First-principles data

We ran LC-ωPBE-D3(BJ)/SMD//B3LYP-D4 on Si-O scission by HF2⁻ (aqueous, HSQ cluster model SiH(OSiH3)2-OSiH3) (3 extra explicit H2O, [etchant] = 1 M, associative pathway) (remark: this method missed its lab check) and found that its ΔG of the product complex vs. separated reactants (25 °C) is 22.3 kJ mol⁻¹. We ran r2SCAN-D4/SMD//B3LYP-D4 on the aqueous cleavage of the Hf-O bond of Hf(OH)3-OHf(OH)3 (a cluster model of HfO2) by HF (4 further explicit waters, etchant at 1 mol/L, a path on which the metal first binds the new group) (remark: this method missed its lab check; includes the metal's uptake of water; the metal may hold too few waters; forms with a further bridge, which can be much lower, were left out) and found that its ΔG of the product complex vs. separated reactants (25 °C) is -135.3 kJ mol⁻¹. We ran DLPNO-CCSD(T)/CBS//B3LYP-D4 plus ωB97M-V/SMD solvation on aqueous Ga-P scission with HCl as the etching species (Ga(OH)2(H2O)-PH2 cluster for GaP) (pathway with the new ligand coordinating to the metal first, 3 additional explicit waters, preformed etchant complex at 1 mol/L) (remark: this method missed its lab check; includes the metal's uptake of water; the metal may hold too few waters) and found that its ΔG of the product complex vs. separated reactants (25 °C) is -46.8 kJ mol⁻¹. When the aqueous cleavage of the B-O bond of BF2-OSi(OH)3 (a cluster model of borosilicate glass) by acid hydrolysis with H3O⁺ (3 further explicit waters, etchant at 1 mol/L, associative path) is calculated with ωB97M-V/SMD//B3LYP-D4 (remark: this method missed its lab check), the ΔG of the product complex vs. separated reactants (25 °C) is 9.4 kJ mol⁻¹. We ran ωB97M-V/SMD//B3LYP-D4 on water attack on cluster-modeled Ga2O3 (GaF2(H2O)-OGa(OH)2(H2O)) with Ga-O bond rupture in aqueous solution (hydrolyzed in pure water, 3 more waters included explicitly) (remark: this method missed its lab check; includes the metal's uptake of water; the metal may hold too few waters; forms with a further bridge, which can be much lower, were left out) and found that its ΔG of the product complex vs. separated reactants (25 °C) is -17.1 kJ mol⁻¹. We ran ωB97M-V/C-PCM//B3LYP-D4 on Si(OH)F2–OSiH3 + H3O⁺(aq) (Si–O acid hydrolysis, SiO2 cluster model) (associative path, 1 extra explicit water, 1 M etchant) (remark: this method missed its lab check; with so few waters the separated reactants lie too high, so the etchant seems too reactive) and found that its ΔG of the product complex vs. separated reactants (25 °C) is 52.3 kJ mol⁻¹. When Si-Si bond cleavage in SiH(SiH3)2-SiH3 (a cluster model of silicon) by F⁻ in aqueous solution (2 extra explicit H2O, [etchant] = 1 M, associative pathway) is calculated with PBE0-D3(BJ)/SMD//B3LYP-D4 (remark: this method missed its lab check), the ΔG of the product complex vs. separated reactants (25 °C) is 0.2 kJ mol⁻¹. When aqueous W-O scission with HF2⁻ as the etching species (WO2(OH)-OWO2OH cluster for WO3) (3 extra explicit H2O, [etchant] = 1 M, incoming ligand coordinates to the metal first) is calculated with r2SCAN-D4/SMD//B3LYP-D4 (remark: this method missed its lab check; includes the metal's uptake of water; the metal may hold too few waters; forms with a further bridge, which can be much lower, were left out), the ΔG of the product complex vs. separated reactants (25 °C) is -85.5 kJ mol⁻¹. When aqueous scission of the Si-Si bond in Si(OH)2-Si by HF2⁻ together with NH4⁺ on the edge of a 10-atom silicon cage terminated with H, a cluster model of Si (100) (associative reaction path, 1 M etchant as a preformed complex, 3 added explicit waters) is calculated with ωB97M-V/SMD//B3LYP-D4 (remark: this method missed its lab check), the ΔG of the product complex vs. separated reactants (25 °C) is -81.3 kJ mol⁻¹. We ran LC-ωPBE-D3(BJ)/SMD//B3LYP-D4 on the aqueous cleavage of the In-N bond of InCl2(H2O)-NH2 (a cluster model of InN) by OH⁻ (3 further explicit waters, etchant at 1 mol/L, hydrolysis) (remark: this method missed its lab check; includes the metal's uptake of water; the metal may hold too few waters) and found that its ΔG of the product complex vs. separated reactants (25 °C) is -8.9 kJ mol⁻¹. We ran r2SCAN-D4/SMD//B3LYP-D4 on the Si-Si bond oxidation of SiH3-SiH3 (silicon cluster model) by HO2⁻ in aqueous solution (multistep oxidation pathway, [etchant] = 1 M, without additional explicit water) (remark: this method missed its lab check; with so few waters the separated reactants lie too high, so the etchant seems too reactive) and found that its ΔG of the product complex vs. separated reactants (25 °C) is -522.4 kJ mol⁻¹. We ran ωB97M-V/SMD//B3LYP-D4 on Ge–Ge bond rupture on HF2⁻ attack in aqueous medium (germanium represented by the cluster Ge(OH)2F–GeH3) (3 extra explicit H2O, [etchant] = 1 M, associative pathway) (remark: this method missed its lab check) and found that its ΔG of the product complex vs. separated reactants (25 °C) is -8.4 kJ mol⁻¹. When Si–Si bond rupture in aqueous medium with HF2⁻ as the etching species (silicon represented by the cluster Si(OH)3–SiH(SiH3)2) (3 extra explicit H2O, [etchant] = 1 M, associative pathway) is calculated with r2SCAN-D4/SMD//B3LYP-D4 (remark: this method missed its lab check), the ΔG of the product complex vs. separated reactants (25 °C) is -101.9 kJ mol⁻¹. We ran PBE0-D3(BJ)/SMD//B3LYP-D4 on aqueous Ti-O scission with HF2⁻ as the etching species (Ti(OH)3-OTi(OH)3 cluster for TiO2) (1 additional explicit water molecule(s), 1 M etchant, pathway starting with coordination of the new group to the metal) (remark: this method missed its lab check; includes the metal's uptake of water; the metal may hold too few waters; with so few waters the separated reactants lie too high, so the etchant seems too reactive; forms with a further bridge, which can be much lower, were left out) and found that its ΔG of the product complex vs. separated reactants (25 °C) is -16.1 kJ mol⁻¹. We ran LC-ωPBE-D3(BJ)/SMD//B3LYP-D4 on the aqueous oxidation of the Si-H bond of Si(CH3)3-H (a cluster model of hydrogen-rich SiC or SiCO) by HO2⁻ (3 additional explicit water molecules, 1 M etchant, stepwise oxidation) (remark: this method missed its lab check) and found that its ΔG of the product complex vs. separated reactants (25 °C) is -425.7 kJ mol⁻¹. When the reaction of the Cl⁻ anion with TaO(OH)2–OTaO(OH)2 (model compound for Ta2O5) that cleaves the Ta–O linkage in water (3 extra explicit H2O, [etchant] = 1 M, incoming ligand coordinates to the metal first) is calculated with ωB97M-V/SMD//B3LYP-D4 (remark: this method missed its lab check; includes the metal's uptake of water; the metal may hold too few waters; forms with a further bridge, which can be much lower, were left out), the ΔG of the product complex vs. separated reactants (25 °C) is -39.1 kJ mol⁻¹.